Calculations on a (20$\bar{1}$)-oriented Ti$_5$O surface (space group C2/c) with r2SCAN yield a work function of 4.5 eV. With r2SCAN, we obtain for a (0001)-oriented TlTiTe$_2$ surface (space group P$\bar{3}$m1) a work function of 3.1 eV. Calculations on a (30$\bar{3}$2)-oriented ZrPtGa surface (space group P$\bar{6}$2m) with r2SCAN yield a work function of 4.0 eV. With r2SCAN, we obtain for a (2$\bar{1}$$\bar{1}$1)-oriented Ba$_{13}$Au$_{14}$Bi$_{14}$ surface (space group P$\bar{3}$) a work function of 3.7 eV. With r2SCAN, we obtain for the (301) surface of Co8Ni (space group I4/mmm) a work function of 5.0 eV. Calculations on a (10$\bar{1}$1)-oriented Mg$_3$Pt surface (space group P6$_3$/mmc) with r2SCAN yield a work function of 3.4 eV. Calculations on a (001)-oriented ZrTaS surface (space group P4/nmm) with r2SCAN+rVV10 yield a work function of 3.9 eV. Calculations on a (101)-oriented Ti$_3$Ru$_6$AlSi$_2$ surface (space group C2/m) with r2SCAN yield a work function of 4.5 eV. Calculations on a (100)-oriented Mn$_5$FeCo$_6$ surface (space group Cmmm) with r2SCAN yield a work function of 4.4 eV. With r2SCAN, we obtain for the (01-18) surface of LiRhAl2 (space group R-3m) a work function of 4.0 eV. Calculations on a (0001)-oriented Co$_3$BeAl$_2$ surface (space group P$\bar{3}$m1) (NM calculation) with r2SCAN yield a work function of 4.6 eV. With r2SCAN+rVV10, we obtain for a (112)-oriented HfZr$_2$N$_3$ surface (space group I4/mmm) a work function of 2.5 eV.